Calculated properties

Q: What does HSE06 give for a vacant O site in bixbyite In2O3 (charge +1, spin 1/2, about C1 symmetry, nucleus: In with 5 O at 2.08 to 2.19 Å, with the most spin) (remark: probably depends on the cell's size)?
A: The e²Qq/h of ¹¹⁵In is -185 MHz, the quadrupole asymmetry parameter is 0.73, the local spin population from Voronoi analysis is 0.118 electrons, the l = 0 projected spin population in the atom's PAW sphere is 0.029 electrons, the p contribution to the site's PAW-sphere spin magnetisation is 0.013 electrons and the integrated d spin density inside the atomic PAW sphere is 0.005 electrons.